* Y-Zn-Al compound Y3Zn2Al4 (space group C2/m, monoclinic): r²SCAN minimum Zn–Al interatomic distance 2.56 Å, minimum Y–Al interatomic distance 3.08 Å
* Au-In-Al compound Au4InAl (space group C2/m, monoclinic): r²SCAN shortest Au–Au bond length 2.69 Å, minimum Au–Al interatomic distance 2.71 Å, minimum Au–In interatomic distance 2.90 Å
* Ag-In compound Ag3In (space group I4/mmm, tetragonal): r²SCAN shortest Ag–Ag bond length 2.94 Å, minimum Ag–In interatomic distance 2.95 Å
* Hg3SbBr3 (space group Pm, monoclinic): r²SCAN+rVV10 minimum Hg–Br interatomic distance 2.59 Å, minimum Hg–Sb interatomic distance 2.64 Å
* Y5Au2Te2 (yttrium gold telluride) (space group Cmce, orthorhombic): r²SCAN+rVV10 minimum Y–Au interatomic distance 2.97 Å, minimum Y–Te interatomic distance 3.17 Å
* RbKFe2S4 (space group C2): r²SCAN+rVV10 minimum Fe–S interatomic distance 2.22 Å, minimum K–S interatomic distance 3.34 Å, minimum Rb–S interatomic distance 3.36 Å
* Sr-Ag-Au-Ga compound Sr2Ag4AuGa3 (space group P-4m2, tetragonal): r²SCAN minimum Ag–Ga interatomic distance 2.57 Å, minimum Ag–Au interatomic distance 2.74 Å, minimum Sr–Ag interatomic distance 3.39 Å
* Ag-Au-Ga compound AgAu3Ga2 (space group C2/c, monoclinic): r²SCAN minimum Au–Ga interatomic distance 2.57 Å, minimum Ag–Au interatomic distance 2.89 Å
* LiEuGdS3 (lithium europium gadolinium sulfide) (space group C2/m, monoclinic): r²SCAN minimum Li–S interatomic distance 2.47 Å, minimum Gd–S interatomic distance 2.73 Å, minimum Eu–S interatomic distance 2.95 Å
* PbBiS2Br (space group P21/m, monoclinic): r²SCAN+rVV10 minimum Bi–S interatomic distance 2.56 Å, minimum Pb–S interatomic distance 2.85 Å, minimum Pb–Br interatomic distance 3.12 Å
* C4H12I4PtS2 (space group P21/c): r²SCAN+rVV10 minimum C–H interatomic distance 1.09 Å, minimum C–S interatomic distance 1.80 Å, minimum Pt–S interatomic distance 2.38 Å, minimum Pt–I interatomic distance 2.69 Å
* Rb2CdCr2O8·2H2O (space group P-1, triclinic): r²SCAN minimum O–H interatomic distance 0.97 Å, minimum Cr–O interatomic distance 1.61 Å, minimum Cd–O interatomic distance 2.25 Å, minimum Rb–O interatomic distance 2.87 Å
* Ba3ZrF10 (barium zirconium fluoride) (space group Cmcm, orthorhombic): r²SCAN minimum Zr–F interatomic distance 2.05 Å, minimum Ba–F interatomic distance 2.62 Å
* KAgMg2Cl6 (potassium silver magnesium chloride) (space group C2/c, monoclinic): r²SCAN+rVV10 minimum Mg–Cl interatomic distance 2.32 Å, minimum Ag–Cl interatomic distance 2.47 Å, minimum K–Cl interatomic distance 3.02 Å
* CuNpI6 (copper neptunium iodide) (space group C2/m, monoclinic): r²SCAN+rVV10 minimum Cu–I interatomic distance 2.68 Å, minimum Np–I interatomic distance 2.92 Å
* Mg2MnCr3S8 (space group R-3m): r²SCAN minimum Cr–S interatomic distance 2.42 Å, minimum Mg–S interatomic distance 2.42 Å, minimum Mn–S interatomic distance 2.46 Å
* Cs2NaBAs2 (space group C2/m, monoclinic): r²SCAN+rVV10 minimum B–As interatomic distance 1.87 Å, minimum Na–As interatomic distance 2.96 Å, minimum Cs–B interatomic distance 3.41 Å
* UNbB4 (space group P6/mmm): r²SCAN shortest B–B bond length 1.78 Å, minimum Nb–B interatomic distance 2.45 Å, minimum U–B interatomic distance 2.69 Å
* AgSn4(PO4)6 (space group P-1, triclinic): r²SCAN minimum P–O interatomic distance 1.52 Å, minimum Sn–O interatomic distance 2.00 Å, minimum Ag–O interatomic distance 2.27 Å
* La-Pd-Ag compound La2PdAg (space group P21/m, monoclinic): r²SCAN shortest Ag–Ag bond length 2.96 Å, minimum La–Pd interatomic distance 3.07 Å
* Ca-Zn-Al compound CaZn2Al2 (space group P4/nmm, tetragonal): r²SCAN minimum Zn–Al interatomic distance 2.50 Å, minimum Ca–Zn interatomic distance 3.20 Å
* Ba6AsTe2At3 (space group C2/m, monoclinic): r²SCAN+rVV10 minimum Ba–As interatomic distance 3.23 Å, minimum Ba–Te interatomic distance 3.42 Å, minimum Ba–At interatomic distance 3.63 Å
* Mn-Pt-Zn compound MnPt12Zn3 (space group P4/mmm, tetragonal): r²SCAN minimum Pt–Zn interatomic distance 2.74 Å, shortest Pt–Pt bond length 2.75 Å, minimum Mn–Pt interatomic distance 2.76 Å
* Na3TaSe3S (space group R3m, rhombohedral): r²SCAN+rVV10 minimum Ta–S interatomic distance 2.27 Å, minimum Ta–Se interatomic distance 2.41 Å, minimum Na–S interatomic distance 2.79 Å
* La-Rh-Pt compound La7RhPt4 (space group Cm, monoclinic): r²SCAN minimum La–Rh interatomic distance 2.86 Å, minimum La–Pt interatomic distance 2.93 Å
* RbMnInI4 (rubidium manganese indium iodide) (space group P21/m, monoclinic): r²SCAN+U+rVV10 minimum Mn–I interatomic distance 2.69 Å, minimum In–I interatomic distance 3.46 Å, minimum Rb–I interatomic distance 3.60 Å
* Zr-W-Pd compound Zr2WPd (space group P4/mmm, tetragonal): r²SCAN minimum Zr–W interatomic distance 2.86 Å, minimum Zr–Pd interatomic distance 2.92 Å
* C24H14F12N4O8Rh2 (space group P-1, triclinic): r²SCAN+rVV10 minimum C–H interatomic distance 1.08 Å, minimum C–N interatomic distance 1.17 Å, minimum C–O interatomic distance 1.25 Å, minimum C–F interatomic distance 1.32 Å, shortest C–C bond length 1.36 Å, minimum Rh–O interatomic distance 2.03 Å
* HgHfSe2 (mercury hafnium selenide) (space group R3m, rhombohedral): r²SCAN+rVV10 minimum Hf–Se interatomic distance 2.66 Å, minimum Hg–Se interatomic distance 3.60 Å
* AuGeP (space group C2, monoclinic): r²SCAN shortest P–P bond length 2.22 Å, minimum Ge–P interatomic distance 2.36 Å, minimum Au–P interatomic distance 2.42 Å
* Zr-Rh-Ir compound ZrRhIr2 (space group P4/mmm, tetragonal): r²SCAN shortest Ir–Ir bond length 2.78 Å, minimum Zr–Rh interatomic distance 2.78 Å
* BaLuFe4O7 (barium lutetium iron oxide) (space group P21, monoclinic): r²SCAN+U minimum Fe–O interatomic distance 1.88 Å, minimum Lu–O interatomic distance 2.19 Å, minimum Ba–O interatomic distance 2.72 Å